Computed values

We ran GGA-PBE on Al<sub>2</sub>NbTi (#139) and found that its DOS within ~0.2 eV of E<sub>F</sub> is 0.668 states/eV per atom and its mean carrier speed at the Fermi energy is 3.904 10⁵ m/s.

When L12 scandium trialuminide (on the lattice of ScGa3) is calculated with r²SCAN, the DOS within ~0.2 eV of E<sub>F</sub> is 0.287 states/eV per atom.